DFT results

## tetragonal TaP (I41md), freestanding 1.14 nm (001) film, 8 atomic layers, unlike faces with the top one Ta-terminated, with 9 Cl atoms/nm² adsorbed in an ordered layer on the top face, 300 K, current along the less conductive in-plane <100> axis
PBEsol on rescaled r2SCAN geometries results
remark: not checked against measurements
ballistic conductance per width (Fermi level shifted by -0.2 eV): 5.32 G₀/nm
ballistic conductance per width (Fermi level shifted by -0.1 eV): 4.67 G₀/nm
ballistic conductance per width (Fermi level shifted by +0.1 eV): 2.99 G₀/nm
ballistic conductance per width (Fermi level shifted by +0.2 eV): 2.12 G₀/nm

## rhombohedral YOF, Se substitutional on O, with the pure elements as reservoirs
r2SCAN with HSE06 band edges results
remark: not checked against measurements
formation energy with Fermi level in mid gap: 6.12 eV
most stable charge with Fermi level in mid gap: 0.00 e

## Al interstitial within a freestanding 2H-MoSe2 monolayer
r2SCAN+rVV10+SOC results
remark: the same atoms are lower as another defect; its charges may be different centres; such values missed their lab check
transition level above valence band (+1/0): 0.16 eV
transition level below conduction band (+1/0): 1.30 eV
transition level relative to the vacuum level (+1/0): -5.32 eV
transition level above valence band (0/-1): 0.90 eV
transition level below conduction band (0/-1): 0.56 eV
transition level relative to the vacuum level (0/-1): -4.58 eV

## substitutional Cl on the O site in amorphous In-Ga-O (In:Ga = 3:1), at an O site originally bonded to Ga at 1.89 Å, Ga at 1.98 Å, In at 2.15 Å, In at 2.45 Å, Fermi level at the conduction band minimum, against ½Cl2 and ½O2
hybrid DFT (HSE06) results
remark: a learned potential made the glass; not checked against measurements; one site in one model; includes a lasting rearrangement of the glass
formation energy (charge +1): 1.86 eV

## Al(111) with one in four surface atoms substituted by W
RPBE results
remark: the added element's arrangement is assumed
work function: 4.03 eV

## initially bare CoSi2(111), ending in a Si-Co-Si trilayer, after adsorbing 3.6 I per nm², removal of one surface atom as CoI3(g), 1.10 nm² cell
RPBE//r2SCAN+rVV10 results
remark: not checked against measurements; an upper bound
removal energy (at the easiest site found, with any ligands taken from the surface): 4.09 eV

## As substituting for Si at the Σ3 (111)[1-10] symmetric tilt grain boundary in diamond-cubic Si, substituting on the most compressed Si site, charge 0, one solute atom per 1.16 nm²
DFT (r2SCAN) results
remark: not checked against measurements; a carrier is delocalized, so it depends on the cell's size
segregation energy from a substitutional site in bulk Si (negative if bound): -0.04 eV

## formation of RuH3I(PF3)3 from RuH2(PF3)3 and HI by gas-phase oxidative addition
ωB97X-D3(BJ) results
remark: a species has a lower, rearranged form
reaction entropy at 298 K and 1 bar: -169.7 J/(mol K)
zero-point contribution to the reaction enthalpy: 10.7 kJ/mol

## monoclinic Ga2O3, Sr substitutional on Ga, charge +2, spin 3/2, on the Ga site with 6 O at a mean 2.00 Å, about Cs symmetry, nucleus: Sr with 7 O at 2.33 to 2.76 Å, part of the defect, 2.38 Å from the atom with the most spin
hybrid DFT (HSE06) results
remark: a lower, rearranged state exists; a state with opposed spins is lower; the ground state is unsure
net f spin on the atom (in its PAW sphere): 0.003 electrons

## HfO2 (Pca21), Sc on Hf's site next to Ta on Hf's site, in its lowest form at each charge
DD-r2SCAN results
remark: the supercell may bias an open shell's anisotropy; not checked against measurements
lowest principal value of the elastic dipole (positive if it expands the crystal) (charge +1, Fermi level at the valence band top): -8.6 eV
middle principal value of the elastic dipole (positive if it expands the crystal) (charge +1, Fermi level at the valence band top): -2.5 eV
highest principal value of the elastic dipole (positive if it expands the crystal) (charge +1, Fermi level at the valence band top): -0.4 eV

## amorphous phase of In-Ga-Zn-O with 1:3:6 cation stoichiometry, In atom (with a share of the trapped electrons; neighbours O at 2.18, 2.19, 2.22 and 2.41 Å; nearest metal Zn at 2.59 Å; 2.67 Å from the defect) at interstitial H (charge -1; as a hydroxyl; nearest metals Zn at 2.4 Å, Zn at 2.4 Å, Ga at 2.6 Å, In at 2.7 Å and Ga at 3.0 Å)
HSE06 on r2SCAN geometries results
remark: such values missed their lab check, which had only other elements; a learned potential made the glass; metals trap two of the electrons, and in HSE06 such forms are almost never as stable as charge +1; includes a lasting rearrangement of the glass
quadrupole coupling C_Q of ¹¹⁵In: -399 MHz
field-gradient asymmetry η: 0.29

## wurtzite-structure GaN containing 16.7 at.% beryllium and 16.7 at.% germanium relative to total cations, stress-free, one quasi-random Ga32Be8Ge8N48 cell
r2SCAN+rVV10 results
mean Bader charge of Ga: 1.66 e
mean Bader charge of Be: 1.73 e
mean Bader charge of Ge: 2.07 e
mean Bader charge of N: -1.74 e

## reaction Rh(MeCp)(chd)* + O* → Rh(cyclo[CH2CHCHCHCHCH])(MeCp)* + OH* on Rh(211) precovered with 7.9 O per nm², 1.78 nm² cell, chd: 1,3-cyclohexadiene
optB88-vdW//rev-vdW-DF2 results
remark: the same calculation in rev-vdW-DF2 missed its lab check on clean surfaces' barriers; the layer rearranges into a higher form than its reference, and a lower one may exist; an adsorbate's ring lies on the surface, and has nearly left its metal
activation barrier from the separately adsorbed reactants: 0.91 eV

## indium zinc oxide (amorphous, 1 In per 5 Zn), Zn atom (bonded to 4 O; 3.15 Å from the defect) at an O vacancy (charge 0; the missing O was bonded to 1 In and 3 Zn; nearest metals Zn at 1.5 Å, Zn at 2.0 Å, Zn at 2.4 Å, In at 2.5 Å and Zn at 3.1 Å)
LAK on r2SCAN geometries results
remark: such values missed their lab check; a learned potential made the glass
quadrupole coupling C_Q of ⁶⁷Zn: 33.4 MHz

## diamond (C), O substitutional, net spin 1 μB at charge -1 and 0 μB at charge -2
HSE06 + one-dimensional multiphonon theory results
remark: such values missed their lab check badly, and real capture can be far faster
direct multiphonon capture cross-section at 300 K (electron capture at charge -1): 3.1e-19 cm²
direct multiphonon capture cross-section at 150 K (electron capture at charge -1): 3.5e-20 cm²
direct multiphonon capture cross-section at 450 K (electron capture at charge -1): 7.6e-19 cm²
direct multiphonon capture coefficient at 300 K (electron capture at charge -1): 5.1e-12 cm³/s
activation energy of the capture cross-section near 300 K (electron capture at charge -1): 0.07 eV

## (CH3)3CN dissociation step Mo((CH3)3CN)2(N(CH3)2)2* → Mo((CH3)3CN)(N(CH3)2)2* + (CH3)3CN* on Mo(321), NH precoverage 9.0 nm⁻², 1.67 nm² cell
harmonic transition-state theory on rev-vdW-DF2 results
remark: this method missed its lab check on clean surfaces' barriers; the barrier may be far too high, as the path may not begin at the reactant's lowest pose; the layer rearranges into a higher form than its reference, and a lower one may exist; the search may have missed a lower arrangement of the layer; DFT didn't follow the whole path; may be too fast, as any rise to the separated fragments isn't counted
log10 of the reaction probability per collision from the gas (300 °C, if the layer doesn't block it): -14.3

## cubic ordered Ga0.875Al0.125As (F-43m), O interstitial defect, an ordered alloy
hybrid DFT (HSE06) results
remark: a lower state may be missing; spin-orbit coupling matters here, and is left out; a charge may not be stable; this method missed its lab check
transition level above valence band (0/-2): 1.37 eV
transition level below conduction band (0/-2): 0.11 eV

## one Ne atom on free-standing graphene with a divacancy whose 4 rim atoms each carry one H
transition-state theory on HSE06-D3(BJ) on r2SCAN+rVV10 geometries results
remark: not checked against measurements; rough, by a factor of ten or more; no tunnelling
log10 of the rate of crossing the barrier through the sheet in s⁻¹ (per opening, from the gas at 1 bar, 25 °C): -53.8
log10 of the rate of crossing the barrier through the sheet in s⁻¹ (per opening, from the gas at 1 bar, 400 °C): -20.5

## ZnSe, As substitutional on Zn, charge +1, no free-carrier scattering
r2SCAN + T-matrix and Boltzmann transport results
remark: this method missed its lab check on dopants that give free carriers; the defect's scattering is probably a little low
lattice thermal conductivity at 300 K (1e17 defects/cm³): 18.2 W/(m K)
lattice thermal conductivity at 300 K (1e18 defects/cm³): 18.0 W/(m K)
lattice thermal conductivity at 300 K (1e19 defects/cm³): 16.4 W/(m K)
lattice thermal conductivity at 300 K (1e20 defects/cm³): 10.8 W/(m K)
lattice thermal conductivity at 300 K (1e21 defects/cm³): 4.63 W/(m K)

## an In vacancy near the interface of Al2O3 on In-terminated InP(001), 3.5 Å into the InP from interface 1, the upper cation-terminated (001) face of InP against Al2O3, at a site bonded to 4 P, Fermi level at the VBM of InP, against tetragonal In
hybrid DFT (HSE06) results
remark: one site in one model; the defect moves or rebonds away from this site; a hybrid's energy for a metal is a doubtful reference; not checked against measurements
formation energy (charge +1): 1.16 eV
formation energy (charge 0): 2.52 eV

## Ca:ZrO2 in the antipolar Pbca phase, 6.25 cation% Ca, with compensating V_O on 3.12% of O sites, clamped to the polar phase's (001) plane at 0% biaxial strain, in its own lowest orientation, one quasi-random Zr30Ca2O62 cell
DFT (r2SCAN) results
remark: not checked against measurements; the polar phase is strongly distorted
energy relative to the polar Pca21 film: -6.1 meV per formula unit

## (101) surface of α-cristobalite SiO2 with 4.9 Q³ silanols/nm², band of the Si-O stretch of OH bonded to Si (mixed with the motion of the slab's own bonds; bend of OH bonded to Hf and Si; 6 modes per cell) at the reacting site after the step O-H* + Hf(OiPr)4 → O-Hf(OiPr)3* + iPrOH, 1.6 nm² cell
r2SCAN+rVV10 results
remark: such values missed their lab check in r2SCAN+rVV10; the product may have lower forms
harmonic wavenumber (intensity-weighted mean): 966 cm-1
harmonic wavenumber with D in place of H: 931 cm-1

## a single Ru adatom on Cu(111) with a quarter monolayer of Cl
transition-state theory on PBEsol results
remark: not checked against measurements; the search for paths was incomplete; a lower route may have been missed; a lower site may have been missed; the adatom is metastable, as it's lower once it enters or rearranges the surface; the added element's arrangement is assumed; the prefactor is assumed, and may be tenfold off
rate per path of hopping in the easiest direction (25 °C): 390000 s⁻¹
rate per path of hopping in the easiest direction (100 °C): 1.4e+07 s⁻¹
rate per path of hopping in the easiest direction (250 °C): 8.6e+08 s⁻¹
rate per path of hopping in the easiest direction (400 °C): 9.1e+09 s⁻¹

## OH-terminated amorphous InGaZnO4 (6.9 OH nm⁻²), O atom (in C8H19N2OW; bonded to H and W; accepting an H bond from O) of the adsorbed product of the step O-W(NtBu)2(NMe2)* + H2O → O-W(NtBu)2(OH)* + HNMe2 (earlier: W(NtBu)2(NMe2)2 binds at O-H and loses NMe2 as HNMe2), coverage 0.86 per nm²
r2SCAN on r2SCAN+rVV10 geometries results
remark: one small patch, and a learned potential made the glass; the surface is metastable, as it has a lower form; the product may have lower forms
Bader charge of O (ground state): -1.20 e
Bader charge of O (with the core hole, counting its charge): -0.96 e
adsorbate's gain of Bader electrons with the core hole (which overstates the charge transfer): 0.20